Al8Ti (I4/mmm, tetragonal)
functional: SevenNet-l3i5 (machine-learned potential)
lowest optical-branch frequency at the BZ center (negative for an imaginary mode): 137.2 1/cm